Simulation summary

ordered Rb0.5K0.5BiF4 [C2/m] | DFT (r2SCAN) | lowest optical phonon at the zone centre (negative if imaginary): 40.38 cm⁻¹ | mean electronic relative permittivity: 2.563 | long-wavelength refractive index (mean over directions): 1.601
Al4Ni3Pt [Cmmm] | DFT (PBEsol) | bulk modulus: 180 GPa